Simulation summary

Task: estimate the DFT (PBEsol) result for the band of the antisymmetric N-H stretch of hydrogen-bonded NH2 bonded to Al (2 modes per cell) at the reacting site after the step N-H* + N-Hf(NH2)3* → (N)2Hf(NH2)2* + NH3 (earlier: HfCl4 binds at N-H and loses Cl as HCl, then NH3 replaces the grafted group's Cl with NH2, releasing HCl (three times)) on AlN(10-10), with one NH2 on each top Al and one H on each top N (0.9 nm² cell) (remark: not checked against measurements; the product may have lower forms).
Answer: out-of-plane IR intensity per cell 0.0 km/mol

Task: estimate the DFT (PBEsol) result for the band of the symmetric Si-B stretch of BH2 bonded to two Si (one mode per cell) at the reacting site after the step B2H6(g) → BH3* + BH3(g) (at the two atoms of one dimer (bare Si and bare Si)) on otherwise H-covered Si0.25Ge0.75(001)-2×1 (2.5 nm² cell) (remark: not checked against measurements; the product may have lower forms; rough, from few k-points).
Answer: infrared intensity per cell, sum of the two in-plane polarizations 0.4 km/mol

Q: What does DFT (PBEsol) give for the band of the O-H stretch of hydrogen-bonded OH bonded to Ga and In (one mode per cell) at the reacting site after the step O-AlCl2* + H2O → O-AlCl(OH)* + HCl (earlier: AlCl3 monomer binds at O-H and loses Cl as HCl) on amorphous InGaZnO$_4$ with 6.9 OH/nm² (1.2 nm² cell) (remark: not checked against measurements; one small patch, and a learned potential made the glass; the product may have lower forms; rough, from few k-points)?
A: The infrared intensity per cell, sum of the two in-plane polarizations is 2600 km/mol.

Task: estimate the r2SCAN+rVV10 result for the band of the Si-N stretch of NH2 bonded to Si (2 modes per cell) at the reacting site after the step N-H* + Si(nPr)Cl3 → N-Si(nPr)Cl2* + HCl on β-Si$_3$N$_4$(0001) with 6.0 NH$_2$/nm² and 6.0 NH/nm² (1.5 nm² cell) (remark: not checked against measurements; the product may have lower forms).
Answer: out-of-plane IR intensity per cell 30 km/mol

Task: estimate the DFT (PBEsol) result for the band of the antisymmetric deformation of CH3 bonded to Al and Hf (the lower in wavenumber of 2 such; one mode per cell) at the reacting site after the step O-H* + AlMe3 → O-AlMe2* + CH4 on hydroxylated monoclinic HfO$_2$($\bar{1}$11) slab carrying 2.3 bridging and 2.3 terminal OH groups per square nanometer (1.3 nm² cell) (remark: not checked against measurements; the product may have lower forms).
Answer: out-of-plane IR intensity per cell 0.0 km/mol

Q: What does DFT (PBEsol) give for the band of the C-C stretch of CH bonded to C and Si (one mode per cell) at the reacting site after the step C2H2(g) → C2H2* (at the two atoms of one dimer (bare Si and bare Si)) on otherwise H-terminated Si(001)-2×1 (2.4 nm² cell) (remark: not checked against measurements; the product may have lower forms)?
A: The out-of-plane IR intensity per cell is 0.1 km/mol.

Q: What does DFT (PBEsol) give for the band of the antisymmetric deformation of CH3 bonded to N (the higher in wavenumber of 2 such; 2 modes per cell) at the reacting site after the step SiMe3(NMe2) → SiMe3* + NMe2* on Ag(111) (clean) (1.2 nm² cell) (remark: not checked against measurements; the product may have lower forms)?
A: The out-of-plane IR intensity per cell is 3.2 km/mol.

Q: What does DFT (PBEsol) give for the band of the rock of NH2 bonded to two Ru (2 modes per cell) at the reacting site after the step N2H4 → NH2* + NH2* (N2H4 dissociates at its N-N bond) on Ru(0001) (clean) (1.0 nm² cell) (remark: not checked against measurements; the product may have lower forms)?
A: The out-of-plane IR intensity per cell is 0.0 km/mol.